| compound | symmetry | case | method | remark | result | expt. |
|---|---|---|---|---|---|---|
| Sr2Ir intermetallic | No. 12 | - | LDA | - | density of states within about 0.2 eV of the Fermi energy 0.521 states/eV per atom; polycrystalline shear modulus in the Voigt-Reuss-Hill approximation 15.70 GPa; isotropic Young's modulus in the Voigt–Reuss–Hill (VRH) scheme 41.28 GPa; relative total energy (Fm-3m phase taken as zero) -51.94 meV per atom; isotropic Poisson ratio (VRH) 0.314; longitudinal sound speed in the polycrystalline material 2.873 km/s | - |
| Nb3W5 intermetallic | No. 229 | (001) in-plane biaxial strain of -3.6%, no out-of-plane cell relaxation | MS-PBEl | - | density of states within about 0.2 eV of the Fermi energy 0.431 states/eV per atom | - |
| Ir3Ni3Ge2Si2 | Cm | - | vdW-DF3-opt1 | - | density of states within about 0.2 eV of the Fermi energy 0.581 states/eV per atom | - |
| WCu5 intermetallic | No. 38 | (100) in-plane biaxial strain of -3% | PBEsol | - | density of states within about 0.2 eV of the Fermi energy 0.532 states/eV per atom; E(ε) − E(0) 28.29 meV per atom; mean in-plane stress (negative in compression) -13.04 GPa | - |
| Ru3Ir2Ni2 intermetallic | No. 166 | (10-10) in-plane biaxial strain of +1% | PBEsol | - | density of states within about 0.2 eV of the Fermi energy 1.292 states/eV per atom; E(ε) − E(0) 4.999 meV per atom; mean in-plane stress (negative in compression) 6.015 GPa | - |
| Sc4CoCu3 | P4/mmm | - | PBEsol+SOC | - | density of states within about 0.2 eV of the Fermi energy 0.764 states/eV per atom; maximum local spin moment 0.618 μ_B; largest single-atom μ_orb (magnitude) 0.038 μ_B | - |
| Nb3WC2N2 | No. 156 | - | PBEsol | - | density of states within about 0.2 eV of the Fermi energy 0.256 states/eV per atom | - |
| ScPt5Sb | P4/mmm | at 4.5 GPa | PBEsol | - | density of states within about 0.2 eV of the Fermi energy 0.151 states/eV per atom | - |
| hcp copper | No. 194 | - | PBEsol | - | density of states within about 0.2 eV of the Fermi energy 0.324 states/eV per atom; average electron speed at the Fermi level 9.951 10⁵ m/s | - |
| Ti2MoNi intermetallic | No. 123 | - | PBEsol | - | density of states within about 0.2 eV of the Fermi energy 0.915 states/eV per atom; average electron speed at the Fermi level 2.944 10⁵ m/s; polycrystalline shear modulus in the Voigt-Reuss-Hill approximation 49.33 GPa; isotropic Young's modulus in the Voigt–Reuss–Hill (VRH) scheme 135.3 GPa; elastic stiffness c11 252.0 GPa; elastic stiffness c12 169.0 GPa | - |
| Cu2FeAlO4 (copper iron aluminum oxide) | No. 164 | - | PBEsol+SOC | - | density of states within about 0.2 eV of the Fermi energy 0.454 states/eV per atom; maximum local spin moment 1.017 μ_B; largest single-atom μ_orb (magnitude) 0.139 μ_B | - |
| W2RuPt2Si4 (tungsten ruthenium platinum silicide) | No. 156 | - | r²SCAN+rVV10 | - | density of states within about 0.2 eV of the Fermi energy 0.385 states/eV per atom | - |
| Hf3Au intermetallic | No. 123 | - | OFR2 | - | density of states within about 0.2 eV of the Fermi energy 0.792 states/eV per atom; average electron speed at the Fermi level 2.790 10⁵ m/s | - |
| Sc3Zn2In intermetallic | No. 123 | - | BEEF-vdW | - | density of states within about 0.2 eV of the Fermi energy 0.864 states/eV per atom; polycrystalline shear modulus in the Voigt-Reuss-Hill approximation 39.45 GPa; isotropic Young's modulus in the Voigt–Reuss–Hill (VRH) scheme 99.46 GPa; elastic stiffness c11 99.23 GPa; elastic stiffness c12 50.06 GPa; elastic stiffness c13 58.84 GPa | - |
| Zr4PbC2Se | No. 187 | lattice fixed to that of Zr4SnC2Se | LDA | - | density of states within about 0.2 eV of the Fermi energy 0.360 states/eV per atom | - |
| PdCuSn4 | P4/mmm | -0.75% uniaxial strain along [001] | LDA | - | density of states within about 0.2 eV of the Fermi energy 0.358 states/eV per atom | - |
| LiRuC2O6 | R-3 | - | PBEsol+SOC | - | density of states within about 0.2 eV of the Fermi energy 0.416 states/eV per atom; maximum local spin moment 0.743 μ_B; largest single-atom μ_orb (magnitude) 0.026 μ_B | - |
| AlB2-type yttrium disilicide | - | under uniaxial strain of +1% in the [0001] direction | mBEEF | - | density of states within about 0.2 eV of the Fermi energy 0.525 states/eV per atom; average electron speed at the Fermi level 7.338 10⁵ m/s; E(ε) − E(0) 0.438 meV per atom; uniaxial normal stress (compression negative) 0.953 GPa | - |
| Pd2CuSn intermetallic | No. 123 | - | r²SCAN | - | density of states within about 0.2 eV of the Fermi energy 0.397 states/eV per atom; average electron speed at the Fermi level 6.992 10⁵ m/s | - |
| FeGe2 (iron digermanide) | No. 140 | - | PBEsol | - | density of states within about 0.2 eV of the Fermi energy 0.494 states/eV per atom; spin polarization around the Fermi energy -25.83 %; maximum local spin moment 1.181 μ_B | ordered moment 1 μB (for Fe, 4.2 K, approximate) |
| Sn2SiGe2 | No. 160 | (0001) in-plane biaxial strain of +2.4% | TM | - | density of states within about 0.2 eV of the Fermi energy 0.078 states/eV per atom | - |
| Rh2RuAl4 intermetallic | No. 160 | (0001) in-plane biaxial strain of +2% | r²SCAN+rVV10 | doubtful: the average over energy may be far from the value at the Fermi level itself, and can even change the other way | density of states within about 0.2 eV of the Fermi energy 0.667 states/eV per atom | - |
| PtNb2S6 (platinum niobium sulfide) | No. 12 | (001) in-plane biaxial strain of -2.4% | rev-vdW-DF2 | - | density of states within about 0.2 eV of the Fermi energy 0.172 states/eV per atom; E(ε) − E(0) 9.265 meV per atom; mean in-plane stress (negative in compression) -3.078 GPa | - |
| Re2GaC | P63/mmc | at 2.5 GPa | PBEsol | - | density of states within about 0.2 eV of the Fermi energy 0.793 states/eV per atom | - |